GGA-PBEsol run on SnGe4Si9 (#160), point defect V_Ge[0] (next to 1 Ge and 3 Si), 42-site supercell, all Δμ = 0 relative to the elemental phases finished: defect formation energy = 2.24 eV